1. gaseous CrF⁺, quintet, cation of: chromium monofluoride: ωB97X-D3(BJ) Hirshfeld partial charge on chromium 1.25 e, Hirshfeld partial charge on fluorine -0.25 e, spin population (Hirshfeld) of the chromium atom 3.91, spin population (Hirshfeld) of the fluorine atom 0.09